DFT results

crystal; symmetry; system; functional; largest shift of a host atom [Å]
rhombohedral Cu4GaP10; R3m; neutral native copper interstitial, cell size N_atoms = 30; DFT (r2SCAN); 0.126